Simulation summary

the bands' velocities (r2SCAN, with PBEsol's spin-orbit correction) run on Ba3LaAu4 (P4/mmm, tetragonal) finished: ħω_p (r²SCAN) = 3.81 eV